DFT results

gas-phase reaction Al(CH3CH(CH3)O)(CH3)2 + SiH3OH → Al(OSiH3)(CH3)2 + CH3CH(CH3)OH, second reactant: a molecular model of a lone silanol, in its smallest model; surface modeled: silica by PBE0-D3(BJ)//ωB97X-D3(BJ) (remark: not checked against measurements) -> reaction enthalpy at 298 K -24.5 kJ/mol
the Σ9 (221)[1-10] symmetric tilt grain boundary in CsCl-type IrAl by DFT-r2SCAN (remark: not checked against measurements) -> work of separation 3.36 J/m²
the gas-phase reaction RuO4 + Si(CH3)(OSiH3)3 → RuO3(OSi(OSiH3)3)(CH3), second reactant: a molecular model of a methyl; surface modeled: a low-k organosilicate by ωB97X-D3(BJ) (remark: a species has a lower, rearranged form) -> reaction entropy at 298 K and 1 bar -168.0 J/(mol K), zero-point contribution to the reaction enthalpy 6.9 kJ/mol
an adlayer of atomic Br on Hf/N-terminated HfN(100), 1.03 nm² cell by RPBE//rev-vdW-DF2 (remark: not checked against measurements; the program warned about an electronic state) -> mean formation energy per adsorbate (8.8 per nm², against Br2(g)) -1.97 eV
pristine (001) facet of C54-type TiSi2, Cl atom (bonded to Ti of the surface) of reacted ClF3 (split into Cl (on Ti) and 3 × F (on Ti)), coverage 0.64 per nm² by r2SCAN+rVV10 (remark: the thin slab distorts; the surface is metastable, as it has a lower form; other products may be lower) -> bond length Cl-Ti (to the surface) 2.25 Å, height above the adsorbate-free surface's top heavy atom 2.3 Å
the gas-phase ion-pair formation e⁻ + Nb(NMe2)4 → Nb(NMe2)3⁺ + NMe2⁻ + e⁻ by ωB97M-V//ωB97X-D3(BJ) (remark: not checked against measurements) -> thermochemical threshold energy at 0 K 8.22 eV
amorphous indium gallium oxide with an atomic In:Ga ratio of 1:2, interstitial H (charge -1; with two electrons trapped on metals) by DFT-r2SCAN (remark: not checked against measurements; a learned potential made the glass; without the cell's charged background, about 0.2 eV higher per unit of positive charge; with the core hole its sign may differ; some sites may ionize in a larger cell; most sites include a lasting rearrangement of the glass; most sites are probably less stable than at charge +1) -> initial-state O 1s binding-energy shift (averaged over the O other than a hydroxyl's within 4 Å of the defect, relative to the same atoms without it, mean over 8 sites) -0.08 eV, initial-state O 1s binding-energy shift (averaged over the O other than a hydroxyl's within 4 Å of the defect, relative to the same atoms without it, lowest of 8 sites) -0.24 eV, initial-state O 1s binding-energy shift (averaged over the O other than a hydroxyl's within 4 Å of the defect, relative to the same atoms without it, highest of 8 sites) 0.05 eV
one K atom on free-standing single-layer h-BN with a tetravacancy (one N and its three neighbours) where O replaces each of the 6 rim atoms, where it lands by r2SCAN+rVV10 (remark: this method missed its lab check) -> distance from the sheet's mid-plane 1.07 Å
combined attack of HF(aq) and H3O⁺(aq) that cleaves the Si–N bond in silicon nitride modeled as the cluster SiF3-NH2, 3 further explicit waters, etchant at 1 mol/L, its parts already together, an alternative to the lowest path found, associative path by ωB97M-V/C-PCM//B3LYP-D4 (remark: this method missed its lab check; ωB97M-V's Si-N barriers are far below those from measured etch rates) -> Gibbs energy barrier at 25 °C (largest rise from the reactants or any minimum reached first) 63.7 kJ/mol
the reaction cyclo[CH2CH2CH2CH2CH2CH2]* → cyclo[CH2CH2CH2CH2CH2CH]* + H* on N/Ti-terminated TiN(100) by rev-vdW-DF2 (remark: this method missed its lab check) -> activation barrier from the adsorbed reactant 1.49 eV, energy of the transition state relative to the gas-phase reactant 1.02 eV
electron-impact ion-pair formation from gas-phase AlH2(NiPr2) yielding AlH2⁻ and rearranged NiPr2⁺ by PBE0-D3(BJ)//ωB97X-D3(BJ) (remark: not checked against measurements) -> thermochemical threshold energy at 0 K 7.93 eV
the aqueous cleavage of the Si-N bond of Si(NH2)3-NH2 (a cluster model of silicon nitride) by two HF, 3 further explicit waters, etchant at 1 mol/L, its parts already together, an alternative to the lowest path found, associative path by ωB97M-V/C-PCM//B3LYP-D4 (remark: this method missed its lab check; ωB97M-V's Si-N barriers are far below those from measured etch rates) -> Gibbs energy barrier at 25 °C (largest rise from the reactants or any minimum reached first) 32.2 kJ/mol
AlH2(CH3)/NiAl(110) with mixed Al/Ni termination by r2SCAN+rVV10//rev-vdW-DF2 (remark: the same calculation in rev-vdW-DF2 missed its lab check on binding energies) -> harmonic free energy of adsorption at 10 Pa (200 °C) -1.23 eV, harmonic free energy of adsorption at 10 Pa (300 °C) -0.97 eV, harmonic free energy of adsorption at 10 Pa (400 °C) -0.71 eV
(-111)-oriented monoclinic HfO2 after surface hydroxylation (2.3 × 10¹⁴ terminal and 2.3 × 10¹⁴ bridging OH groups/cm²), surface Hf atom (bonded to 6 O, and to F of the adsorbate; 1.9 Å below the adsorbate-free surface's top heavy atom; one of 2 alike) beside intact adsorbed octafluorocyclobutane, coverage 0.76 per nm² by r2SCAN+rVV10 -> shortest bond length Hf-O 1.98 Å, longest bond length Hf-O 2.24 Å, bond length Hf-F (to the adsorbate) 2.70 Å
Pca2₁ ZrO2 with 3.12% Sr on cation sites, compensated by vacancies on 1.56% of O sites, (001) film at -1% biaxial strain, one quasi-random Zr31SrO63 cell, uniform polarization reversal through the tetragonal structure by r2SCAN+rVV10 (remark: this method missed its lab check; real films switch at far lower fields) -> intrinsic coercive field from the path's steepest slope (forward) 8.6 MV/cm, intrinsic coercive field from the path's steepest slope (backward) 4.3 MV/cm
the gas-phase silylation ScCp2Cl + SiH4 → Sc(SiH3)Cp2 + HCl by transition-state theory with Eckart tunneling on r2SCAN-D4//ωB97X-D3(BJ) (remark: not checked against measurements) -> log10 of the rate constant in cm³ molecule⁻¹ s⁻¹ (100 °C, high-pressure limit) -37.3, log10 of the rate constant in cm³ molecule⁻¹ s⁻¹ (200 °C, high-pressure limit) -31.4, log10 of the rate constant in cm³ molecule⁻¹ s⁻¹ (300 °C, high-pressure limit) -27.7, log10 of the rate constant in cm³ molecule⁻¹ s⁻¹ (400 °C, high-pressure limit) -25.3
the reaction CCHCHC* → 2 CHC* on Si-terminated NbSi2(10-12) by r2SCAN+rVV10//rev-vdW-DF2 (remark: not checked against measurements) -> reaction energy (each species adsorbed separately) 0.05 eV
zircon-type hafnium orthosilicate, point defect Si_Hf, charge +1, spin 1/2, about C1 symmetry, nucleus: O with 2 Si at 1.69 to 1.79 Å and 1 Hf at 2.52 Å, 2.64 Å from the atom with the most spin by r2SCAN on HSE06 geometries (remark: a lower, rearranged state exists; in a test radical the isotropic part was over 25% off the all-electron value) -> isotropic ¹⁷O hyperfine coupling a -8.31 MHz, axial ¹⁷O hyperfine coupling b (A∥ = a + 2b) -4.94 MHz
gaseous TaI2, name: tantalum diiodide by ωB97X-D3(BJ) (remark: a ground state's spin is unsure) -> harmonic wavenumber (mode 1 of 4 in ascending order) 12 cm-1, harmonic wavenumber (mode 2 of 4 in ascending order) 14 cm-1, harmonic wavenumber (mode 3 of 4 in ascending order) 176 cm-1, harmonic wavenumber (mode 4 of 4 in ascending order) 249 cm-1
gaseous Si(OEt)2, name: diethoxosilicon by ωB97X-D3(BJ) -> shortest Si-O distance (center to ligand) 1.637 Å, longest Si-O distance (center to ligand) 1.659 Å, O-Si-O angle 101 degrees
Si–C bond-breaking reaction of Si(CH2SiH3)F2-CH2SiH3 (a cluster modeling SiC or SiCO) with OH⁻ in water, 3 further explicit waters, etchant at 1 mol/L, associative path by LC-ωPBE-D3(BJ)/SMD//B3LYP-D4 (remark: this method missed its lab check) -> Gibbs energy barrier at 25 °C (largest rise from the reactants or any minimum reached first) 130.3 kJ/mol, log10 of the Eyring rate per bond in s⁻¹ (25 °C, 1 mol/L of etchant) -10.0
Σ13 (31-40)[0001] symmetric tilt grain boundary in hcp Ti by DFT-r2SCAN (remark: not checked against measurements) -> work of cleaving the perfect crystal on the boundary's planes 4.10 J/m²
diamond cubic elemental silicon (space group No. 227), point defect Re_i, net spin 0 μB at charge +1 and 1 μB at charge 0 by DD-r2SCAN -> mass-weighted displacement ΔQ between the charge states (+1/0) 0.45 amu^½ Å, largest displacement of an atom between the charge states (+1/0) 0.02 Å
isolated system of one neutral gallium atom and one neutral molybdenum atom, lowest electronic state found, relative to the separate atoms by scalar-relativistic MP2 (remark: not checked against measurements) -> interaction energy (0.45 Å apart) 2761.9 eV, interaction energy (0.5 Å apart) 2039.6 eV, interaction energy (0.6 Å apart) 1080.0 eV, interaction energy (0.7 Å apart) 598.9 eV, interaction energy (0.8 Å apart) 355.4 eV, interaction energy (0.9 Å apart) 221.6 eV